First-principles data

VNi$_{2}$/AlGaN$_{2}$(10$\bar{1}$0); r2SCAN; interface energy per unit area 2.11 J/m^2
a-HfSiO$_{4}$ with a MnSi overlayer; r2SCAN with HSE06 band edges (remark: a learned potential made the glass; doubtful); Schottky barrier to the valence band 4.253 eV
Al$_{0.0625}$Ga$_{0.9375}$N–In$_{0.375}$Al$_{0.1875}$Ga$_{0.4375}$N heterointerface, (0001) orientation, at the in-plane lattice constant of Mg$_{0.25}$Zn$_{0.75}$O; HSE06+SOC; conduction band lineup (In$_{0.375}$Al$_{0.1875}$Ga$_{0.4375}$N measured from Al$_{0.0625}$Ga$_{0.9375}$N) -0.737 eV; calculated bandgap of Al$_{0.0625}$Ga$_{0.9375}$N 3.131 eV; calculated bandgap of In$_{0.375}$Al$_{0.1875}$Ga$_{0.4375}$N 2.213 eV
NbRh3 on Ga2AsSb(001); r2SCAN; interface energy per unit area 0.62 J/m^2